Computed values

## o-SiP2 in Pnma, sheet, N = 2 layers
HSE06+D3(BJ) results
ionization potential: 6.0 eV

## Ba4LiAg3Hf2S10 in P1
DFT-PBEsol results
formation energy from the elements: -1.5 eV atom⁻¹